Simulation summary

According to SevenNet-0 (machine-learned potential), Pt₂NiAg₂Cu₇ (Pmmm) (-3.6% (001) biaxial strain) has an energy relative to the unstrained cell of 17.89 meV/atom and a mean in-plane stress, positive in tension of -6.564 GPa.
At the GW (G0W0 from PBE) level, In₂ClI (Amm2) shows a theoretical band gap of 1.86 eV.
At the PET-OMat-S (machine-learned potential) level, NbAsI (Cm) (uniaxial strain ∥ [100]: -1.5%) shows a volume of 27.3 Å³/atom.
According to DFT-PBEsol, Mg₂CoZnO₄ (P4mm) (using the Mg₂CdZnO₄ cell parameters) has a theoretical band gap of 0.00 eV.